crystal, case, theory, remark, result
amorphous indium gallium zinc oxide with an atomic ratio of In:Ga:Zn = 2:1:3, "O atom (neighbours Ga at 1.89 Å (which has 4 O), Zn at 1.95 Å (5 O), Zn at 1.96 Å (4 O), In at 2.18 Å (6 O)), defect-free quenched configuration #4, spectral broadening 1 eV, measured ZnO peak used as the energy calibration standard", r2SCAN with half a core hole, not checked against measurements; a learned potential made the glass, "oxygen K-edge photoabsorption cross section at peak 1 of 3 1.02 Mb; O K-edge XANES peak height (absolute cross section, 2nd of 3 peaks) 1.07 Mb; maximum cross-section of the 3rd of 3 peaks in the O K-edge absorption spectrum 1.03 Mb"
amorphous InGaZnO4 quenched at 3 K/ps, "O atom (of a hydroxyl; neighbours Zn at 2.02 Å (which has 4 O), In at 2.15 Å (6 O), In at 2.46 Å (6 O); H at 0.969 Å; 0.97 Å from the defect) at interstitial H (charge +1; as a hydroxyl; nearest metals Zn at 2.4 Å, In at 2.6 Å, In at 2.7 Å, In at 2.8 Å and In at 2.8 Å), 1 eV smearing, energy calibration from the experimental ZnO peak position", r2SCAN with a full core hole, not checked against measurements; a learned potential made the glass, "oxygen K-edge photoabsorption cross section at peak 1 of 2 1.36 Mb; O K-edge XANES peak height (absolute cross section, 2nd of 2 peaks) 0.78 Mb"
amorphous GaZnO_x (Ga/Zn = 2/1), "O atom (neighbours Ga at 1.80 Å (which has 4 O), Ga at 1.81 Å (4 O), Zn at 2.01 Å (4 O)), defect-free quenched configuration #3, spectral broadening 1 eV, measured ZnO peak used as the energy calibration standard", r2SCAN with a full core hole, not checked against measurements; a learned potential made the glass, "oxygen K-edge photoabsorption cross section at peak 1 of 3 1.10 Mb; O K-edge XANES peak height (absolute cross section, 2nd of 3 peaks) 1.08 Mb; maximum cross-section of the 3rd of 3 peaks in the O K-edge absorption spectrum 0.42 Mb"